Computed values

Formula  Symmetry  Case  Method  Remark  Result
In4PAsSb2  P-4m2  neutral P-site vacancy (VP), 32 atoms/cell  r²SCAN  -  mean outward shift of the defect site's first shell of neighbours -0.183 Å; largest shift of a host atom 0.235 Å
CoAuSn6  R-3  Ag substituting for Au, 1 in 4  LDA  doubtful: it includes the strain energy of another functional's geometry  substitution energy 0.52 eV